* (3-aminopropyl)triethoxysilane adsorbed on amorphous SiO2 with 4.1 F per nm², undissociated, 0.69 molecules/nm²: r2SCAN+rVV10 (remark: one small patch, and a learned potential made the glass; the surface is metastable, as it has a lower form) total Bader charge summed over the adsorbate atoms, net of nuclear charge 0.10 e, vacuum level shift upon adsorption -0.94 eV
* gas-phase reaction NH2CH2CH2NH2 → CH2CH2NH2 + NH2: ωB97M-V//PBE0-D3(BJ) (remark: not checked against measurements) Δ_rH(298 K) 364.4 kJ/mol
* monoclinic HfO2 (P21/c), S on O's site next to interstitial F, charge +1, on the O site with 3 Hf at 2.04 to 2.14 Å, atom: Hf with 6 O at 2.07 to 2.23 Å, 1 F at 2.16 Å and 1 S at 2.93 Å, 2.2 Å from the defect: r2SCAN ΔSCF (remark: such values missed their lab check, which had only other elements; the frozen core may make Hf's shifts 10 to 20% too large) Hf 4f core-level shift relative to the perfect crystal 0.40 eV, initial-state contribution to the Hf 4f core-level shift relative to the perfect crystal 0.49 eV, final-state term of the Hf 4f CLS (referenced to the defect-free bulk) -0.09 eV
* iodine ad-atom on a single freestanding sheet of 2H-phase MoS2: DFT-HSE06 (remark: such values missed their lab check) trap level E_t − E_v (1+/0) 0.31 eV, trap depth E_c − E_t (1+/0) 1.91 eV, ε(+1/0) − E_vac -6.06 eV, trap level E_t − E_v (0/1-) 1.78 eV, trap depth E_c − E_t (0/1-) 0.44 eV, ε(0/-1) − E_vac -4.60 eV
* P21/c HfO2 with 25% of the cations replaced by Zr, 0 GPa, Hf24Zr8O64 quasirandom supercell, single configuration: r2SCAN+rVV10 (remark: not checked against measurements) relative energy with respect to the ferroelectric Pca2_1 phase -41.4 meV per formula unit
* gaseous MoOS, name: oxosulfidomolybdenum: r2SCAN-D4//ωB97X-D3(BJ) (remark: the singlet is spin-contaminated, so the true gap is probably about twice this) singlet–triplet electronic energy gap (E_S − E_T) 0.20 eV
* low-density amorphous InGaZnO4 (5.24 g/cm³), O atom (bonded to 2 Ga and 1 Zn at 1.83 to 1.97 Å), melt-quench model no. 2, without defects: DFT-r2SCAN (remark: such values missed their lab check; a learned potential made the glass) nuclear quadrupole coupling constant C_Q of ¹⁷O 5.65 MHz, electric-field-gradient (EFG) asymmetry η 0.19
* pristine molybdenum (110) substrate, C atom (bonded to H and 2 C, and to Mo of the surface; one of 4 alike) of intact adsorbed MgCp2, adsorbed at a surface density of 0.89 × 10¹⁴ per cm²: PBEsol ΔSCF on r2SCAN+rVV10 geometries (remark: not checked against measurements; partly dissociated, with a bond stretched by over 18%) core-level C 1s binding-energy shift (relative to C bonded to H, 2 C and Mg in gaseous MgCp2, after adding the adsorbate-free surface's work function) -1.41 eV
* reaction SeHF(g) + e⁻ → SeH⁻(g) + F(g): CCSD(T)//ωB97X-D3(BJ) (remark: not checked against measurements) 0 K thermochemical limit for the reaction 1.15 eV
* an O vacancy near the interface of amorphous Al2O3 on amorphous InGaZn4O7, 2.6 Å into the amorphous InGaZn4O7 from interface 2, total charge +1, reaction: H in the O vacancy → the vacancy + H on a nearby anion: DFT-r2SCAN (remark: one path at one site in one model; the products have a lower arrangement; not checked against measurements) barrier height for the reverse reaction 0.48 eV, reaction energy 1.16 eV
* polar orthorhombic (Pca21) Hf0.5Zr0.5O2 with La on 12.5% of the cation sites and compensating vacancies on 3.12% of the O sites, (001) film at +2% biaxial strain, one quasi-random Hf14Zr14La4O62 cell, single domain, axis 1 the long one and 3 along the polarization as counted from fluorite: DFT (LDA) (remark: not checked against measurements; the polar phase is strongly distorted) elastic constant C44 70 GPa, elastic constant C55 49 GPa, elastic constant C66 66 GPa
* the reaction SiCl4* → SiCl3* + Cl* on Si-terminated PtSi(011) (axes b < a < c): harmonic transition-state theory on RPBE//rev-vdW-DF2 (remark: the reactant is unbound in this method, so this means little) log10(k_f/s⁻¹) at 200 °C 4.0, log10(k_f/s⁻¹) at 300 °C 5.5, log10(k_f/s⁻¹) at 400 °C 6.5
* gaseous AsH2(OiPr), name: isopropoxyarsine: CCSD(T)//ωB97X-D3(BJ) (remark: not checked against measurements) vertical ionisation energy (VIE) 10.04 eV
* the aqueous equilibrium [TaO(OH)3(H2O)2] + NH3 ⇌ [TaO(NH3)(OH)3(H2O)] + H2O: LC-ωPBE-D3(BJ)/SMD//B3LYP-D4 with no outer waters (remark: not checked against measurements, and ωB97M-V/SMD's mean absolute error on binding constants is 8.1 log units) log K at 25 °C 4.9
* gaseous ZnMe(NCO)⁺, doublet, cation of: (isocyanato)(methyl)zinc: ωB97X-D3(BJ) zero-point energy 1.290 eV, lowest harmonic vibrational frequency 43 1/cm, highest harmonic frequency 3189 1/cm
* alpha-alumina (R-3c, no. 167), Al-site Ir (Ir_Al), net magnetization 3 μB (q = +3), 2 μB (q = +2): DFT-r2SCAN (remark: one charge would lose its carrier to a band; from an extrapolated curve; such values missed their lab check) energy released on relaxing charge state +3 from the equilibrium geometry of charge state +2 to its own 0.76 eV, Huang–Rhys S of the final charge state +3 after a vertical transition at the geometry of charge state +2 9.4
* clean (0001) surface of ruthenium, reaction HfCp(NMe2)3 → C11H22HfN3* + H* (by C-H scission; HfCp(NMe2)3 = (cyclopentadienyl)tris(dimethylamido)hafnium) at a full inhibitor layer of isopropanol (bound by iPrOH → C3H7O* + ½ H2; 3.8 per nm²), less one molecule per cell,, 1.57 nm² supercell, gas pressure 10 Pa: transition-state theory on r2SCAN+rVV10 (remark: not checked against measurements; an unconfirmed saddle; the inhibitors move aside, over an unknown barrier; with estimated vibrations) Arrhenius activation energy of the reaction from the adsorbed state at 250 °C 0.60 eV, log10 of the prefactor of the reaction from the adsorbed state in s⁻¹ at 250 °C 13.1, log10 of the rate constant from the adsorbed state in s⁻¹ at 250 °C 7.3, lg(k_rev/s⁻¹), T = 250 °C 5.5, log10 of the fraction of impinging molecules that react at 250 °C -1.4
* diamond cubic Si (Fd-3m), interstitial Ge, charge +1, spin 1/2, about C3v symmetry, nucleus: Si with 4 Si at 2.34 to 2.49 Å and 1 Ge at 2.46 Å, 2.46 Å from the atom with the most spin, mean of 3 alike: DFT-HSE06 (remark: this charge is never the stable one; probably depends on the cell's size) spin-up minus spin-down electron count in the atom's Voronoi cell 0.039 electrons, site-projected net spin of s character (PAW sphere) 0.004 electrons, integrated p spin density inside the atomic PAW sphere 0.008 electrons, N_d↑ − N_d↓ in the atom's PAW sphere 0.003 electrons
* O at the Cu/α-Al2O3 coincidence phase boundary, (111) plane of Cu against the Al-terminated (0001) plane of α-Al2O3, one solute atom per 0.72 nm², with Al2O3 strained -4.2% and -4.2% to fit a 13:4 surface-cell match at 13.9° rotation: DFT-PBEsol (remark: the same calculation in r2SCAN missed its lab check; an idealized interface, with no sites tried inside the Al2O3; the cell's two interfaces act on each other across the thin layer; the fracture surfaces are metastable) Rice-Wang change in cleavage work per impurity atom (negative when embrittling), impurity left on the Cu side of the cleaved interface -0.12 eV
* the gas-phase dissociative electron attachment e⁻ + MoCl3(NH2) → MoCl3 + NH2⁻: B2GP-PLYP-D3(BJ)//ωB97X-D3(BJ) (remark: not checked against measurements) 0 K thermochemical limit for the reaction 2.50 eV
* a-InZnO (In:Zn = 1:5), In atom (bonded to 5 O; 2.70 Å from the defect) at interstitial H (charge -1; as a hydroxyl; nearest metals Zn at 2.4 Å, Zn at 2.5 Å, Zn at 2.5 Å, Zn at 2.6 Å and Zn at 2.7 Å): DFT-r2SCAN (remark: such values missed their lab check, which had only other elements; a learned potential made the glass; metals trap two of the electrons, and in HSE06 such forms are almost never as stable as charge +1; includes a lasting rearrangement of the glass) C_Q (e²qQ/h) of ¹¹⁵In -360 MHz, electric-field-gradient (EFG) asymmetry η 0.58
* neon–calcium neutral-atom pair in isolation, lowest-energy state found, with respect to the isolated atoms: scalar-relativistic PBE0 (remark: not checked against measurements) pair potential V(r) at r = 0.125 Å 10090.3 eV, pair potential V(r) at r = 0.15 Å 7393.3 eV, pair potential V(r) at r = 0.2 Å 4291.5 eV, pair potential V(r) at r = 0.25 Å 2687.2 eV, pair potential V(r) at r = 0.3 Å 1798.1 eV, pair potential V(r) at r = 0.35 Å 1275.2 eV
* bare Cu(111), reaction HfCpCl3 → Hf(C5H5)Cl2* + Cl* (HfCpCl3 = trichloro(cyclopentadienyl)hafnium) at a full inhibitor layer of butanethiol (bound by BuSH → C4H9S* + ½ H2; 6.1 per nm²), less one molecule per cell,, 1.48 nm² cell: r2SCAN+rVV10 (remark: not checked against measurements; a product has no bond to the surface, and might desorb) E(adsorbed products) − E(separated reactants) 0.79 eV
* Cl* on Ni(111): detailed balance with unit sticking on r2SCAN+rVV10//rev-vdW-DF2 (remark: the same calculation in rev-vdW-DF2 missed its lab check on binding energies) log10 of the rate constant for desorption in s⁻¹ at 200 °C -27.2, log10 of the rate constant for desorption in s⁻¹ at 300 °C -19.9, log10 of the rate constant for desorption in s⁻¹ at 400 °C -14.8